Simulation summary

CHGNet 0.3.0 (machine-learned potential) predicts that Pt2Pd2GeSi3 [Pm] (uniaxial [100] strain of -3.6%) has a volume per atom of 15.7 A^3/atom.
PBEsol predicts that Li2BiSbO6 [R3] (under biaxial strain of +1.6% in the (0001) plane) has a relative change in the (0001) interplanar spacing of -0.593 %.
LDA gives Y6ScInN8 [C2/m] a lattice parameter a of 21.89 Å, a lattice constant b of 3.367 Å, a unit-cell edge length c of 5.843 Å, a calculated density of 6.236 g/cm^3, a nearest-neighbor distance averaged over all atoms of 2.349 Å and a ∠(a, c) of the conventional cell of 95.40 °.
PET-OMat-S (machine-learned potential) gives VSi4C5 [R3m] an elastic stiffness c44 of 85.87 GPa, a Poisson's ratio ν_H in the Hill approximation of 0.241, a v_L (polycrystal) of 10.37 km/s, a speed of sound (shear waves, polycrystal) of 6.058 km/s and a θ_D from elastic constants of 907.1 K.
MACE-MPA-0 (machine-learned potential) gives InAlO3 [Cm] (under biaxial strain of -3% in the (001) plane) a volume per atom of 11.2 A^3/atom.
PBE0 gives cubic perovskite KNiF3 [Pm-3m] (+1.5% biaxial strain in the (001) plane) (remark: not the ground state) a calculated energy band gap of 5.91 eV. In the lab, unstrained KNiF3 (cubic perovskite, Pm-3m) shows a band gap of 6.2 eV (approximate value).
PBE gives Mg2PdAg [P4/mmm] (+1.2% biaxial strain in the (110) plane) a relative change in the (110) interplanar spacing of -0.984 %.
LDA (VWN) predicts that HgZn5S6 [P3m1] has a m_h* (harmonic average over directions) of 0.432 mₑ.
HSE06 predicts that BiMn2ScO6 [R3] (under biaxial strain of -0.8% in the (0001) plane) has a calculated energy band gap of 0.73 eV.
PET-MAD-S 1.6 (machine-learned potential) gives NaRb3H4 [C2] a volume per atom of 23.3 A^3/atom.
MACE-MPA-0+D3(BJ) (machine-learned potential) predicts that Mo4S7Se [P3m1] (under biaxial strain of -0.5% in the (0001) plane) has a volume per atom of 17.9 A^3/atom.
r²SCAN+rVV10 gives Ca2SnPBr3 [P4/mmm] (uniaxial [100] strain of +1.5%) a density of states within about 0.2 eV of the Fermi energy of 0.096 states/eV per atom, a strain energy E_s of 1.787 meV per atom and a uniaxial normal stress (compression negative) of 1.288 GPa.
LDA predicts that In2NP [P-3m1] has a volume per atom of 16.2 A^3/atom.
PBEsol predicts that SnCdSeTe [R3m] has a calculated density of 6.827 g/cm^3, a nearest-neighbor distance averaged over all atoms of 2.927 Å, a lattice parameter a of 4.250 Å, a unit-cell edge length c of 20.41 Å and an average Cd-site bond length (6 nearest neighbors) of 2.934 Å.
LDA predicts that ScInN2 [C2/m] has a calculated energy band gap of 1.39 eV.
rev-vdW-DF2 gives Ge4S2SeTe [Pm] (under biaxial strain of +1% in the (001) plane) a lattice parameter a of 4.513 Å, a lattice constant b of 3.904 Å, a unit-cell edge length c of 10.83 Å, a calculated density of 4.883 g/cm^3, a nearest-neighbor distance averaged over all atoms of 2.533 Å and a minimum first-shell coordination distance d_min of Ge of 2.433 Å.
SevenNet-0+D3(BJ) (machine-learned potential) predicts that WSeTe [R3m] has a formation energy from the elements of -0.38 eV atom⁻¹.
PBEsol gives HfTiN2 [P4/mmm] a Fermi-level density of states of 0.394 states/eV per atom, a mean magnitude of the group velocity on the Fermi surface of 7.684 10⁵ m/s, a Hill shear modulus of 180.2 GPa, an E_Hill of 446.5 GPa, an elastic stiffness c11 of 517.0 GPa and an elastic stiffness c12 of 211.5 GPa.
PBEsol predicts that K2NaGaAs2 [Ibam] (under biaxial strain of -3% in the (001) plane) has an effective mass of electrons of 0.13 mₑ.
PBE gives YSc3InN5 [R3m] a minimum optical phonon frequency ω_min at the Γ point (imaginary modes negative) of 85.08 cm⁻¹, a direction-averaged optical dielectric constant of 10.36 and a zero-frequency electronic refractive index (directional average) of 3.219.
optB88-vdW gives KScN2I2 [P4/mbm] a density of states within about 0.4 eV of the Fermi energy of 0.384 states/eV per atom.
vdW-DF2 gives theta-Al2O3 (under +2.25% shear between [001] and [010]) a strain energy E_s of 0.859 meV per atom and a σ_shear of 1.193 GPa.
PBEsol predicts that Sn2SSe [R-3m] (pressure: 0.5 GPa) has a volume per atom of 24.7 A^3/atom.
PBE gives NbRh [Pmma] (uniaxial [010] strain of +2%) a density of states within about 0.2 eV of the Fermi energy of 1.071 states/eV per atom and a mean magnitude of the group velocity on the Fermi surface of 3.820 10⁵ m/s.